{"formula": "CoIrTi₄", "sg": "P4/mmm, #123", "case": "magnesium-on-titanium substitution (next to 4 Co, 1 Ir and 9 Ti), sublattice concentration 1/16", "xc": "MACE-MPA-0 (machine-learned potential)", "energy of substitution [eV]": 1.04}
{"formula": "La₄NS₃Cl₃", "sg": "P6₃mc, #186", "case": "phosphorus-on-nitrogen substitution, sublattice concentration 1/4", "xc": "DFT (LDA)", "remark": "doubtful: it includes the strain energy of another functional's geometry", "energy of substitution [eV]": 3.77}